Relaxed structures from a DFT study of a Si vacancy near the interface of Si2N2O on Si(001)

They can include metastable forms and reference structures, such as a clean host or a free molecule. Learned potentials proposed many of the starting structures, and made any amorphous part.

A periodic cell (H8N50O25Si160, charge -4), relaxed in r2SCAN:
243
Lattice="11.5491 0 0 0 11.5491 0 -0.0578 0.2343 28.0609" pbc="T T T"
O 7.33 7.481 0.098
N 11.313 0.216 0.165
N 3.481 3.301 0.338
Si 6.545 11.474 0.708
Si 9.481 3.897 0.753
Si 1.368 0.307 0.906
Si 5.872 7.612 0.896
Si 1.348 7.735 0.924
Si 9.687 0.076 1.001
Si 5.073 3.655 0.96
Si 10.475 7.772 1.027
Si 2.074 3.991 1.159
Si 5.794 1.772 2.13
Si 9.619 5.838 2.112
Si 5.932 9.63 2.108
Si 1.879 9.779 2.052
Si 5.589 5.671 2.201
Si 9.521 2.04 2.262
Si 9.733 9.648 2.269
Si 1.669 2.054 2.425
Si 1.915 5.952 2.383
Si 3.884 9.716 3.389
Si 3.796 1.898 3.513
Si 7.631 5.778 3.467
Si 7.615 1.953 3.603
Si 11.469 5.752 3.625
Si 7.762 9.589 3.583
Si 0.074 9.709 3.639
Si 3.824 5.888 3.719
Si 11.355 1.995 3.751
Si 3.819 3.838 4.926
Si 7.652 3.893 4.937
Si 7.665 7.672 4.949
Si 7.68 11.544 4.939
Si 3.813 11.553 4.909
Si 11.523 7.73 4.965
Si 3.861 7.861 4.955
Si 11.5 11.586 5.044
Si 11.466 3.903 5.071
Si 1.907 3.85 6.324
Si 5.73 3.868 6.318
Si 1.917 7.743 6.315
Si 9.588 7.714 6.337
Si 5.758 7.758 6.349
Si 1.914 11.573 6.334
Si 5.739 11.561 6.292
Si 9.533 3.883 6.375
Si 9.563 11.549 6.367
Si 1.899 1.941 7.705
Si 5.735 1.924 7.689
Si 9.574 1.938 7.714
Si 1.915 5.788 7.655
Si 5.73 5.792 7.676
Si 9.578 5.797 7.72
Si 9.567 9.632 7.722
Si 1.888 9.656 7.698
Si 5.744 9.682 7.711
Si -0.008 5.763 9.036
Si 3.805 1.928 9.082
Si 7.659 1.92 9.085
Si 11.515 1.922 9.07
Si 3.808 5.767 9.053
Si 7.644 5.782 9.067
Si 11.518 9.633 9.075
Si 3.812 9.665 9.075
Si 7.65 9.672 9.098
Si -0.018 3.846 10.437
Si 7.659 3.843 10.449
Si -0.012 7.675 10.396
Si 3.803 7.704 10.379
Si 7.651 7.718 10.405
Si 3.796 3.846 10.453
Si 3.756 11.572 10.498
Si 7.693 11.578 10.511
Si 11.517 11.559 10.461
Si 5.713 7.695 11.732
Si 9.597 7.692 11.716
Si 9.602 3.827 11.802
Si 5.723 3.854 11.815
Si 1.911 7.701 11.762
Si 5.716 11.636 11.809
Si 1.882 3.826 11.85
Si 1.823 11.506 11.925
Si 9.65 11.483 11.891
Si 5.683 9.647 13.02
Si 1.866 5.798 13.14
Si 5.741 5.794 13.141
Si 9.614 5.794 13.091
Si 9.668 1.911 13.207
Si 9.767 9.482 13.214
Si 1.856 1.921 13.293
Si 5.709 1.988 13.274
Si 1.703 9.509 13.254
Si 7.667 9.51 14.211
Si 3.751 9.66 14.345
Si 11.488 6.182 14.442
Si 7.727 1.935 14.539
Si 3.825 5.8 14.508
Si 7.687 5.792 14.479
Si 3.773 1.975 14.721
Si 11.507 1.969 14.734
Si 11.475 9.014 15.089
Si 7.662 11.365 15.587
Si 3.755 7.797 15.743
Si -0.01 4.241 15.761
Si 7.629 7.76 15.776
Si 7.825 3.904 15.902
Si 3.769 11.434 15.907
Si 11.414 11.362 15.933
Si 3.785 4.013 16.086
Si 9.683 8.454 16.753
Si 1.698 8.034 16.906
Si 5.837 10.705 16.878
Si 5.65 8.184 17.049
Si 5.889 3.694 17.208
Si 9.382 11.204 17.166
Si 9.766 4.513 17.261
Si 1.743 4.701 17.265
Si 1.774 11.164 17.257
N 1.586 6.388 17.924
O 9.249 1.118 17.983
N 1.881 9.514 17.983
N 9.089 9.699 18.064
N 6.071 2.223 18.277
H 10.059 3.537 18.339
Si 9.866 6.736 18.285
O 1.493 3.577 18.484
O 5.334 7.312 18.458
N 1.93 0.718 18.613
N 6.303 4.724 18.621
Si 6.152 0.518 18.703
N 8.326 7.243 18.945
Si 1.726 2.268 19.393
Si 5.513 6.014 19.416
Si 8.31 8.907 19.424
Si 8.831 1.511 19.476
Si 6.624 3.3 19.504
Si 1.114 6.613 19.602
N 11.029 7.118 19.596
N 4.853 11.255 19.612
Si 3.31 0.391 19.702
H 8.018 6.671 19.724
Si 1.662 9.492 19.672
N 7.493 0.511 19.872
O 6.82 9.41 19.942
N 3.365 2.101 19.973
N 8.219 3.056 19.989
N 4.11 5.189 19.999
O 0.096 9.703 20.084
N 2.125 7.942 20.317
O 10.105 1.211 20.441
N 2.53 10.667 20.608
Si 4.106 3.465 20.659
N 1.323 5.374 20.742
Si 10.841 8.426 20.703
Si 5.508 10.037 20.732
O 6.31 6.503 20.818
N 0.788 2.544 20.921
O 5.697 3.174 20.856
N 9.217 8.797 20.923
Si 2.976 5.526 21.216
N 4.732 8.61 21.435
Si 7.489 0.353 21.579
Si 10.836 2.106 21.581
Si 8.41 3.285 21.697
O 10.022 3.524 21.806
Si 1.315 3.964 21.753
Si 3.074 8.155 21.791
N 3.029 3.933 21.86
N 6.024 11.149 21.99
Si 5.92 7.468 22.091
H 7.668 4.445 22.165
O -0.04 8.171 22.175
Si 2.415 10.798 22.276
N 8.713 10.993 22.324
N 8.024 1.783 22.496
N 3.042 6.611 22.513
Si 8.684 9.307 22.459
N 7.176 8.481 22.753
O 1.066 11.44 22.84
O 3.605 11.729 22.765
N 2.575 9.274 22.978
Si 5.135 0.332 23.225
N 10.743 1.443 23.202
Si 9.129 0.728 23.401
N 5.154 2.045 23.38
H 6.029 2.549 23.416
N 0.794 4.296 23.422
N 5.375 6.392 23.451
Si 11.088 8.074 23.736
H 6.814 8.79 23.656
Si 0.796 1.102 23.884
N 2.181 2.142 23.946
O 7.93 6.052 23.871
N 9.734 9.14 23.898
Si 3.764 5.984 23.976
N 10.51 6.506 23.952
Si 3.855 2.607 24.302
N 3.485 4.321 24.433
Si 11.303 5.109 24.431
Si 6.507 5.974 24.614
Si 2.186 9.357 24.636
Si 1.873 3.695 24.659
Si 9.191 5.939 24.833
N 0.873 8.21 24.835
N 5.418 11.36 24.82
N 8.516 11.572 24.894
N 9.86 4.354 25.02
H 1.76 10.688 24.95
H 5.236 10.41 25.117
O 6.519 4.484 25.251
Si 9.203 10.041 25.269
O 0.548 0.719 25.442
N 3.202 6.789 25.401
O 3.448 9.294 25.733
O 6.421 7.136 25.759
N 0.663 5.53 25.876
Si 1.505 6.981 25.878
N 4.104 2.056 25.961
Si 5.411 0.971 26.085
N 6.853 1.956 26.132
O 8.076 9.19 26.093
O 8.89 6.68 26.247
N 9.784 1.742 26.311
N 1.61 3.237 26.32
O 10.414 10.49 26.263
Si 8.248 0.98 26.37
Si 10.967 0.481 26.547
Si 9.746 3.436 26.456
Si 6.859 3.617 26.617
Si 7.683 7.713 26.611
Si 3.541 7.942 26.657
Si 2.913 2.415 27.14
Si 0.787 4.41 27.275
N 8.356 3.881 27.366
N 1.982 7.666 27.391
O 5.454 11.66 27.471
O 5.755 4.187 27.603
N 10.77 3.984 27.699
O 4.71 8.005 27.731
H 9.991 8.158 27.68
O 2.366 0.992 27.766
N 8.141 0.274 27.987

A periodic cell (H8N50O25Si160, charge -4), relaxed in r2SCAN:
243
Lattice="11.5491 0 0 0 11.5491 0 -0.0578 0.2343 28.0609" pbc="T T T"
O 7.34 7.477 0.085
N 11.332 0.225 0.159
N 3.5 3.315 0.337
Si 6.556 11.491 0.705
Si 9.496 3.913 0.754
Si 1.388 0.32 0.904
Si 5.889 7.622 0.889
Si 1.371 7.755 0.923
Si 9.706 0.097 1.002
Si 5.093 3.676 0.957
Si 10.499 7.797 1.021
Si 2.091 4.009 1.155
Si 5.833 1.8 2.132
Si 9.654 5.862 2.106
Si 5.972 9.643 2.109
Si 1.913 9.799 2.052
Si 5.623 5.693 2.206
Si 9.555 2.061 2.265
Si 9.766 9.672 2.271
Si 1.696 2.073 2.424
Si 1.945 5.973 2.379
Si 3.921 9.748 3.393
Si 3.831 1.925 3.513
Si 7.676 5.818 3.464
Si 7.658 1.984 3.612
Si 11.503 5.784 3.629
Si 7.802 9.617 3.593
Si 0.11 9.739 3.64
Si 3.857 5.921 3.714
Si 11.389 2.025 3.758
Si 3.869 3.877 4.919
Si 7.729 3.939 4.936
Si 3.862 11.587 4.912
Si 0.003 0.067 5.048
Si 7.723 7.704 4.961
Si 0.022 7.765 4.97
Si 3.907 7.893 4.95
Si 7.738 11.577 4.952
Si 11.515 3.939 5.072
Si 1.967 0.062 6.34
Si 5.794 0.056 6.293
Si 1.954 3.895 6.321
Si 5.799 3.935 6.29
Si 1.969 7.79 6.319
Si 5.808 7.803 6.344
Si 9.605 3.933 6.404
Si 9.648 7.761 6.357
Si 9.627 11.587 6.386
Si 5.808 2.001 7.648
Si 1.96 1.99 7.698
Si 9.661 1.977 7.738
Si 1.976 5.832 7.661
Si 5.792 5.84 7.678
Si 1.962 9.698 7.714
Si 5.8 9.721 7.709
Si 9.668 5.856 7.754
Si 9.653 9.676 7.757
Si 3.889 2.007 9.034
Si 0.062 1.94 9.106
Si 7.712 1.989 9.059
Si 3.869 5.822 9.053
Si 7.712 5.841 9.068
Si 0.09 5.857 9.096
Si 0.064 9.686 9.119
Si 3.886 9.716 9.092
Si 7.713 9.721 9.092
Si 3.868 0.135 10.439
Si 0.036 3.896 10.429
Si 3.843 3.898 10.442
Si 7.697 3.901 10.447
Si 3.876 7.743 10.395
Si 7.728 7.772 10.409
Si 7.732 0.105 10.468
Si 0.185 7.773 10.508
Si 0.164 11.581 10.543
Si 5.792 7.764 11.734
Si 9.703 7.771 11.692
Si 1.917 3.891 11.842
Si 5.757 3.88 11.818
Si 9.648 3.895 11.793
Si 5.779 11.636 11.803
Si 9.701 11.619 11.778
Si 2.124 7.923 11.951
Si 2.106 11.516 12.007
Si 5.752 5.831 13.121
Si 1.959 5.876 13.108
Si 9.609 5.873 13.076
Si 5.473 9.672 13.051
Si 9.729 9.662 13.062
Si 9.687 1.974 13.197
Si 1.917 1.987 13.267
Si 5.719 1.996 13.265
Si 2.901 9.744 13.692
Si 7.599 9.546 14.134
Si 0.287 9.861 14.226
Si -0.019 6.022 14.402
Si 7.741 1.929 14.525
Si 3.847 5.836 14.53
Si 7.687 5.787 14.464
Si -0.007 2.023 14.711
Si 3.774 1.987 14.73
Si 3.611 7.949 15.509
Si 7.597 11.345 15.568
Si 7.531 7.776 15.694
Si 11.504 8.063 15.652
Si 3.593 11.329 15.654
Si 0.009 4.194 15.838
Si 7.827 3.889 15.889
Si 11.394 11.448 15.927
Si 3.807 4.022 16.072
Si 5.678 10.704 16.743
Si 5.508 8.196 16.922
Si 9.505 8.231 16.861
Si 1.831 7.865 17.042
Si 9.317 11.115 17.129
Si 5.879 3.684 17.181
Si 1.783 11.109 17.215
Si 9.742 4.423 17.308
Si 1.8 4.65 17.312
O 9.257 1.019 17.97
N 1.676 6.3 18.032
N 1.895 9.452 17.978
N 9.057 9.591 18.046
N 6.051 2.202 18.239
H 10.074 3.377 18.304
O 5.227 7.269 18.337
Si 9.742 6.593 18.419
O 1.492 3.519 18.5
Si 6.097 0.485 18.629
N 1.914 0.659 18.592
N 6.272 4.704 18.602
N 8.236 7.144 19.086
Si 5.446 6.002 19.349
Si 8.805 1.459 19.442
Si 1.71 2.201 19.397
Si 8.266 8.842 19.446
Si 6.6 3.273 19.473
N 10.995 7.062 19.622
N 4.829 11.207 19.573
Si 3.29 0.34 19.682
Si 1.085 6.559 19.655
Si 1.64 9.459 19.663
N 7.453 0.469 19.823
N 8.198 3.014 19.944
H 7.909 6.657 19.914
O 6.786 9.373 19.935
N 3.347 2.044 19.972
N 4.068 5.144 19.972
O 0.066 9.672 20.042
N 2.079 7.913 20.338
O 10.076 1.177 20.422
Si 4.085 3.422 20.636
N 2.507 10.63 20.605
Si 10.822 8.408 20.698
Si 5.476 10.018 20.715
O 5.679 3.138 20.826
N 1.296 5.328 20.785
O 6.206 6.497 20.778
N 0.777 2.492 20.925
N 9.203 8.793 20.923
Si 2.963 5.481 21.219
N 4.695 8.604 21.428
Si 7.459 0.332 21.541
Si 10.811 2.071 21.562
Si 8.393 3.262 21.649
O 10.005 3.497 21.769
Si 1.31 3.907 21.769
Si 3.045 8.131 21.794
N 3.027 3.886 21.856
N 5.995 11.137 21.965
H 7.657 4.434 22.105
Si 5.877 7.455 22.071
O 11.493 8.189 22.175
Si 2.399 10.773 22.273
N 8.673 10.978 22.316
N 8 1.767 22.457
N 3.037 6.581 22.506
Si 8.659 9.293 22.457
N 7.152 8.455 22.732
O 1.05 11.422 22.833
O 3.588 11.703 22.766
N 2.556 9.252 22.983
Si 5.121 0.316 23.214
N 10.719 1.421 23.186
Si 9.099 0.718 23.382
N 5.141 2.03 23.364
H 6.016 2.535 23.382
N 0.782 4.261 23.431
N 5.368 6.378 23.443
H 6.801 8.731 23.649
Si 11.079 8.076 23.737
Si 0.781 1.09 23.87
N 2.173 2.125 23.944
O 7.933 6.046 23.854
N 10.515 6.499 23.939
N 9.711 9.132 23.898
Si 3.759 5.969 23.974
Si 3.85 2.595 24.291
N 3.477 4.309 24.428
Si 11.305 5.104 24.429
Si 6.51 5.973 24.6
Si 2.18 9.354 24.641
Si 1.868 3.676 24.665
Si 9.192 5.937 24.82
N 0.86 8.212 24.843
N 5.421 11.36 24.812
H 1.762 10.689 24.949
N 8.508 11.579 24.89
N 9.86 4.355 25.019
H 5.259 10.409 25.116
O 6.527 4.488 25.246
Si 9.193 10.049 25.265
O 0.543 0.716 25.431
N 3.202 6.787 25.394
O 6.425 7.143 25.739
O 3.447 9.293 25.73
N 0.67 5.527 25.87
Si 1.505 6.981 25.877
N 4.111 2.058 25.953
Si 5.42 0.976 26.076
N 6.86 1.966 26.129
O 8.066 9.202 26.094
O 8.895 6.692 26.227
N 9.79 1.747 26.312
N 1.618 3.232 26.328
O 10.405 10.497 26.26
Si 8.254 0.99 26.369
Si 10.97 0.484 26.544
Si 9.752 3.44 26.458
Si 6.869 3.628 26.615
Si 7.685 7.717 26.597
Si 3.549 7.939 26.652
Si 2.931 2.423 27.141
Si 0.797 4.413 27.274
N 8.364 3.888 27.37
N 1.99 7.666 27.388
O 5.467 11.67 27.466
O 5.767 4.211 27.597
N 10.78 3.99 27.696
O 4.719 8.01 27.727
H 10.015 8.176 27.672
O 2.392 0.999 27.769
N 8.153 0.294 27.993

A periodic cell (H8N50O25Si160, charge -3, net moment 1 μB), relaxed in r2SCAN:
243
Lattice="11.5491 0 0 0 11.5491 0 -0.0578 0.2343 28.0609" pbc="T T T"
O 7.331 7.479 0.101
N 11.314 0.215 0.168
N 3.484 3.307 0.352
Si 9.483 3.893 0.746
Si 6.536 11.473 0.696
Si 1.37 0.311 0.902
Si 5.872 7.613 0.887
Si 1.353 7.738 0.923
Si 9.688 0.075 0.996
Si 5.079 3.664 0.953
Si 10.472 7.771 1.024
Si 2.068 3.994 1.156
Si 5.797 1.777 2.129
Si 9.616 5.835 2.113
Si 5.939 9.627 2.11
Si 1.883 9.781 2.053
Si 5.583 5.677 2.204
Si 9.519 2.036 2.264
Si 9.739 9.647 2.267
Si 1.666 2.056 2.427
Si 1.916 5.951 2.386
Si 3.884 9.718 3.395
Si 3.796 1.89 3.514
Si 7.63 5.774 3.476
Si 7.615 1.951 3.609
Si 11.469 5.745 3.628
Si 7.767 9.585 3.585
Si 0.077 9.712 3.637
Si 3.822 5.887 3.722
Si 11.353 1.999 3.757
Si 3.822 3.836 4.921
Si 7.653 3.888 4.941
Si 7.667 7.669 4.947
Si 7.683 11.541 4.939
Si 3.814 11.553 4.913
Si 11.523 7.73 4.956
Si 3.859 7.859 4.952
Si 11.5 11.586 5.042
Si 11.466 3.902 5.077
Si 1.911 3.845 6.322
Si 5.729 3.866 6.318
Si 1.915 7.743 6.311
Si 9.59 7.711 6.335
Si 5.757 7.757 6.346
Si 1.913 11.572 6.333
Si 5.742 11.558 6.293
Si 9.533 3.883 6.379
Si 9.565 11.548 6.368
Si 1.902 1.938 7.706
Si 5.739 1.922 7.692
Si 9.574 1.936 7.717
Si 1.92 5.784 7.653
Si 5.728 5.79 7.678
Si 9.578 5.796 7.724
Si 9.568 9.631 7.725
Si 1.885 9.653 7.699
Si 5.747 9.68 7.713
Si -0.005 5.759 9.032
Si 3.807 1.924 9.082
Si 7.661 1.918 9.088
Si 11.516 1.92 9.069
Si 3.809 5.765 9.053
Si 7.644 5.784 9.07
Si 11.518 9.631 9.076
Si 3.812 9.662 9.073
Si 7.651 9.671 9.101
Si -0.017 3.843 10.435
Si 7.659 3.843 10.447
Si -0.009 7.671 10.392
Si 3.803 7.702 10.378
Si 7.652 7.718 10.408
Si 3.799 3.844 10.451
Si 3.758 11.569 10.496
Si 7.696 11.577 10.515
Si 11.517 11.557 10.46
Si 5.712 7.696 11.733
Si 9.602 7.687 11.715
Si 1.884 3.822 11.848
Si 9.603 3.826 11.802
Si 5.724 3.853 11.815
Si 1.911 7.7 11.763
Si 5.716 11.633 11.811
Si 1.823 11.503 11.924
Si 9.654 11.481 11.895
Si 5.684 9.645 13.022
Si 1.868 5.794 13.138
Si 5.743 5.793 13.14
Si 9.615 5.791 13.091
Si 9.668 1.91 13.208
Si 9.772 9.477 13.216
Si 1.858 1.918 13.291
Si 5.71 1.987 13.275
Si 1.702 9.508 13.255
Si 7.67 9.508 14.209
Si 3.751 9.661 14.343
Si 11.49 6.174 14.439
Si 7.728 1.933 14.538
Si 3.826 5.798 14.505
Si 7.688 5.791 14.477
Si 3.772 1.974 14.72
Si 11.51 1.967 14.731
Si 11.476 9.019 15.098
Si 7.664 11.363 15.585
Si 3.754 7.795 15.738
Si -0.011 4.238 15.761
Si 7.63 7.759 15.775
Si 7.823 3.903 15.902
Si 3.77 11.433 15.907
Si 11.413 11.364 15.935
Si 3.786 4.013 16.086
Si 9.68 8.455 16.756
Si 1.701 8.035 16.908
Si 5.838 10.705 16.878
Si 5.648 8.183 17.049
Si 5.889 3.694 17.212
Si 9.382 11.206 17.168
Si 9.764 4.512 17.261
Si 1.741 4.701 17.265
Si 1.774 11.166 17.257
N 1.582 6.392 17.918
O 9.248 1.12 17.982
N 1.877 9.513 17.98
N 9.089 9.699 18.062
N 6.072 2.224 18.276
H 10.059 3.534 18.336
Si 9.864 6.736 18.287
O 1.491 3.578 18.483
O 5.332 7.312 18.456
N 1.93 0.72 18.611
N 6.302 4.724 18.621
Si 6.153 0.519 18.704
N 8.323 7.243 18.942
Si 1.725 2.269 19.393
Si 5.512 6.014 19.416
Si 8.308 8.906 19.425
Si 8.832 1.512 19.477
Si 6.625 3.3 19.506
Si 1.113 6.615 19.602
N 11.027 7.118 19.594
N 4.853 11.255 19.609
Si 3.31 0.393 19.701
H 8.014 6.671 19.721
Si 1.66 9.493 19.672
N 7.494 0.511 19.872
O 6.818 9.411 19.937
N 3.365 2.102 19.971
N 8.22 3.057 19.989
N 4.109 5.19 19.998
O 0.094 9.703 20.081
N 2.124 7.943 20.315
O 10.105 1.211 20.442
N 2.528 10.668 20.605
Si 4.105 3.466 20.658
N 1.323 5.375 20.739
Si 10.84 8.427 20.702
Si 5.508 10.037 20.73
O 6.309 6.505 20.817
N 0.788 2.545 20.921
O 5.696 3.174 20.856
N 9.215 8.797 20.923
Si 2.975 5.528 21.216
N 4.731 8.611 21.433
Si 7.489 0.354 21.579
Si 10.836 2.107 21.582
Si 8.411 3.287 21.698
O 10.022 3.525 21.809
Si 1.314 3.965 21.75
Si 3.073 8.156 21.789
N 3.028 3.934 21.86
N 6.024 11.15 21.988
Si 5.919 7.47 22.09
H 7.668 4.446 22.167
O -0.041 8.172 22.174
Si 2.414 10.8 22.273
N 8.712 10.994 22.326
N 8.024 1.784 22.497
N 3.039 6.613 22.513
Si 8.682 9.307 22.459
N 7.173 8.485 22.752
O 1.065 11.44 22.841
O 3.604 11.734 22.759
N 2.575 9.276 22.976
Si 5.134 0.332 23.221
N 10.743 1.444 23.205
Si 9.129 0.729 23.401
N 5.158 2.045 23.384
H 6.032 2.552 23.406
N 0.795 4.297 23.424
N 5.374 6.394 23.452
H 6.798 8.813 23.642
Si 11.088 8.075 23.734
Si 0.797 1.102 23.884
N 2.184 2.141 23.95
O 7.93 6.058 23.872
N 9.732 9.139 23.9
Si 3.762 5.987 23.974
N 10.51 6.506 23.953
Si 3.859 2.61 24.3
N 3.487 4.323 24.433
Si 11.301 5.11 24.431
Si 6.506 5.975 24.613
Si 2.185 9.36 24.634
Si 1.877 3.695 24.655
Si 9.19 5.941 24.834
N 0.872 8.213 24.836
N 5.412 11.36 24.819
N 8.516 11.572 24.898
N 9.859 4.354 25.023
H 1.761 10.691 24.952
H 5.223 10.412 25.117
O 6.525 4.483 25.25
Si 9.202 10.04 25.269
O 0.549 0.723 25.445
N 3.198 6.787 25.404
O 3.445 9.295 25.734
O 6.417 7.132 25.766
N 0.655 5.536 25.881
Si 1.501 6.984 25.876
N 4.107 2.064 25.964
Si 5.408 0.972 26.08
N 6.852 1.955 26.14
O 8.077 9.19 26.101
N 9.782 1.74 26.322
N 1.617 3.246 26.323
O 8.89 6.679 26.25
O 10.411 10.489 26.269
Si 8.246 0.978 26.37
Si 10.967 0.479 26.546
Si 9.747 3.434 26.455
Si 6.861 3.619 26.614
Si 7.682 7.711 26.609
Si 3.539 7.942 26.654
Si 2.918 2.423 27.14
Si 0.786 4.415 27.269
N 8.357 3.88 27.371
N 1.978 7.668 27.393
O 5.444 11.658 27.468
O 5.761 4.199 27.603
N 10.773 3.979 27.702
O 4.703 8.007 27.736
H 10 8.15 27.674
O 2.373 1.001 27.774
N 8.135 0.273 27.995

A periodic cell (H8N50O25Si160, charge -3, net moment 1 μB), relaxed in r2SCAN:
243
Lattice="11.5491 0 0 0 11.5491 0 -0.0578 0.2343 28.0609" pbc="T T T"
O 7.342 7.476 0.087
N 11.336 0.225 0.161
N 3.507 3.317 0.349
Si 9.501 3.911 0.748
Si 6.556 11.491 0.697
Si 1.392 0.323 0.901
Si 5.889 7.622 0.883
Si 1.377 7.755 0.921
Si 9.71 0.096 0.997
Si 5.103 3.681 0.953
Si 10.498 7.796 1.018
Si 2.091 4.01 1.153
Si 5.84 1.805 2.137
Si 9.654 5.861 2.109
Si 5.977 9.642 2.11
Si 1.917 9.799 2.051
Si 5.622 5.696 2.211
Si 9.555 2.059 2.267
Si 9.773 9.672 2.269
Si 1.698 2.073 2.426
Si 1.949 5.972 2.38
Si 3.922 9.75 3.396
Si 3.833 1.921 3.515
Si 7.68 5.811 3.478
Si 7.663 1.987 3.623
Si 11.506 5.779 3.629
Si 7.807 9.615 3.592
Si 0.115 9.741 3.638
Si 3.857 5.921 3.717
Si 11.39 2.029 3.762
Si 3.87 3.877 4.917
Si 3.905 7.893 4.949
Si 3.864 11.587 4.915
Si 0.004 0.068 5.046
Si 7.735 3.936 4.95
Si 7.726 7.704 4.959
Si 0.025 7.765 4.962
Si 7.741 11.575 4.952
Si 11.519 3.939 5.075
Si 1.967 0.061 6.339
Si 5.796 0.055 6.294
Si 1.958 3.892 6.321
Si 5.797 3.934 6.291
Si 1.968 7.79 6.317
Si 5.809 7.803 6.341
Si 9.619 3.93 6.418
Si 9.653 7.757 6.354
Si 9.63 11.584 6.386
Si 5.811 2.002 7.65
Si 1.964 1.987 7.7
Si 9.67 1.967 7.748
Si 1.979 5.831 7.659
Si 5.79 5.842 7.678
Si 1.96 9.697 7.714
Si 5.803 9.721 7.711
Si 9.674 5.858 7.764
Si 9.655 9.674 7.757
Si 3.892 2.009 9.032
Si 0.074 1.93 9.12
Si 7.715 1.992 9.058
Si 3.869 5.822 9.052
Si 7.712 5.841 9.068
Si 0.098 5.859 9.101
Si 0.066 9.684 9.121
Si 3.884 9.716 9.091
Si 7.715 9.721 9.092
Si 3.871 0.137 10.435
Si 0.036 3.894 10.43
Si 3.844 3.9 10.44
Si 7.698 3.901 10.446
Si 3.876 7.742 10.394
Si 7.731 7.771 10.405
Si 7.737 0.108 10.463
Si 0.191 7.781 10.515
Si 0.17 11.564 10.562
Si 5.794 7.756 11.727
Si 9.704 7.767 11.691
Si 1.917 3.888 11.839
Si 5.757 3.88 11.817
Si 9.648 3.892 11.793
Si 5.784 11.644 11.794
Si 9.698 11.619 11.782
Si 2.138 7.917 11.967
Si 2.126 11.513 12.029
Si 5.476 9.674 13.027
Si 5.753 5.829 13.122
Si 1.959 5.867 13.112
Si 9.609 5.87 13.075
Si 9.707 9.657 13.058
Si 9.684 1.973 13.2
Si 1.916 1.99 13.272
Si 5.72 1.997 13.265
Si 2.957 9.735 13.699
Si 7.58 9.545 14.144
Si 0.266 9.865 14.22
Si -0.023 6.021 14.402
Si 7.738 1.929 14.527
Si 3.848 5.825 14.528
Si 7.688 5.784 14.464
Si -0.011 2.023 14.713
Si 3.775 1.992 14.728
Si 3.605 7.937 15.507
Si 11.496 8.066 15.648
Si 3.587 11.331 15.646
Si 7.592 11.347 15.573
Si 7.528 7.771 15.697
Si 0.006 4.194 15.838
Si 7.825 3.888 15.891
Si 11.384 11.446 15.927
Si 3.803 4.02 16.078
Si 5.675 10.703 16.744
Si 5.507 8.196 16.919
Si 9.5 8.229 16.865
Si 1.821 7.866 17.043
Si 9.313 11.114 17.134
Si 5.877 3.685 17.184
Si 1.773 11.106 17.215
Si 9.739 4.422 17.309
Si 1.795 4.651 17.314
O 9.252 1.02 17.967
N 1.671 6.303 18.027
N 1.891 9.451 17.975
N 9.053 9.589 18.045
N 6.049 2.204 18.237
H 10.074 3.374 18.301
O 5.218 7.267 18.326
Si 9.739 6.591 18.423
O 1.485 3.519 18.497
Si 6.094 0.488 18.634
N 1.915 0.66 18.584
N 6.269 4.706 18.6
N 8.231 7.142 19.084
Si 5.44 6.003 19.346
Si 8.803 1.46 19.442
Si 1.707 2.202 19.394
Si 8.262 8.841 19.448
Si 6.598 3.275 19.473
N 10.992 7.061 19.62
N 4.826 11.207 19.57
Si 3.287 0.34 19.68
Si 1.083 6.559 19.656
Si 1.637 9.459 19.663
N 7.451 0.469 19.821
N 8.197 3.016 19.943
H 7.901 6.655 19.91
O 6.781 9.374 19.929
N 3.345 2.045 19.966
N 4.063 5.145 19.968
O 0.062 9.671 20.037
N 2.077 7.913 20.335
O 10.074 1.177 20.421
Si 4.082 3.423 20.634
N 2.503 10.632 20.602
Si 10.819 8.408 20.697
Si 5.473 10.017 20.714
O 5.675 3.138 20.824
N 1.294 5.327 20.783
O 6.201 6.501 20.773
N 0.776 2.49 20.923
N 9.199 8.792 20.923
Si 2.961 5.481 21.219
N 4.691 8.605 21.426
Si 7.458 0.332 21.541
Si 10.809 2.071 21.561
Si 8.393 3.264 21.649
O 10.004 3.498 21.768
Si 1.308 3.906 21.767
Si 3.042 8.131 21.793
N 3.025 3.886 21.855
N 5.992 11.137 21.962
H 7.656 4.436 22.104
Si 5.874 7.456 22.069
O 11.491 8.19 22.173
Si 2.397 10.775 22.272
N 8.671 10.978 22.317
N 7.999 1.768 22.455
N 3.034 6.581 22.505
Si 8.656 9.292 22.458
N 7.148 8.457 22.729
O 1.048 11.423 22.833
O 3.586 11.707 22.762
N 2.554 9.253 22.981
Si 5.119 0.316 23.212
N 10.719 1.422 23.187
Si 9.099 0.719 23.381
N 5.143 2.03 23.365
H 6.018 2.536 23.373
N 0.782 4.259 23.43
N 5.367 6.379 23.443
H 6.789 8.743 23.641
Si 11.078 8.077 23.735
Si 0.781 1.091 23.869
N 2.175 2.125 23.948
O 7.933 6.051 23.855
N 10.516 6.5 23.94
N 9.71 9.132 23.899
Si 3.758 5.97 23.973
Si 3.851 2.598 24.288
N 3.478 4.31 24.427
Si 11.303 5.103 24.426
Si 6.51 5.976 24.598
Si 2.18 9.357 24.64
Si 1.87 3.677 24.664
Si 9.192 5.939 24.82
N 0.86 8.214 24.843
N 5.419 11.361 24.812
N 8.509 11.581 24.892
N 9.859 4.355 25.021
H 1.765 10.692 24.95
H 5.255 10.411 25.117
O 6.532 4.489 25.246
Si 9.193 10.048 25.266
O 0.543 0.718 25.431
N 3.201 6.786 25.395
O 6.423 7.142 25.743
O 3.447 9.293 25.731
N 0.668 5.527 25.87
Si 1.503 6.983 25.873
N 4.116 2.064 25.954
Si 5.421 0.978 26.072
N 6.862 1.967 26.135
O 8.066 9.204 26.099
O 8.895 6.692 26.23
N 9.791 1.747 26.32
N 1.626 3.236 26.332
O 10.402 10.497 26.267
Si 8.256 0.99 26.369
Si 10.972 0.483 26.543
Si 9.755 3.44 26.457
Si 6.872 3.63 26.613
Si 7.684 7.718 26.595
Si 3.548 7.938 26.649
Si 2.938 2.427 27.142
Si 0.8 4.416 27.269
N 8.367 3.888 27.374
N 1.988 7.666 27.388
O 5.464 11.672 27.466
O 5.774 4.22 27.597
N 10.785 3.99 27.698
O 4.713 8.008 27.732
H 10.022 8.169 27.667
O 2.4 1.004 27.775
N 8.152 0.293 27.998
